Computed values

Task: estimate the r2SCAN result for near-interface oxygen vacancy in a-Al$_{2}$O$_{3}$/a-InGaZnO$_{4}$ (0.7 Å into the amorphous InGaZnO4 from interface 2, at a site bonded to 1 Al + 1 Ga + 1 In) (remark: one site in one model; a metastable level in HSE06; the glass itself may hold the carrier; the same calculation in HSE06 missed its lab check).
Answer: +1/0 CTL referenced to the VBM of amorphous InGaZnO$_{4}$ 1.00 eV

Task: estimate the HSE06 result for Al replacing Ga, with added F, close to the interface of the a-SiO$_{2}$/a-InGaZnO$_{4}$ heterostructure, model no. 2 (4.1 Å into the amorphous InGaZnO4 from interface 1) (remark: one site in one model; a metastable level; the glass itself may hold the carrier; includes a wider rearrangement of the stack; this method missed its lab check).
Answer: +1/0 CTL referenced to the VBM of amorphous InGaZnO$_{4}$ 1.75 eV and 0/-1 CTL referenced to the VBM of amorphous InGaZnO$_{4}$ 0.62 eV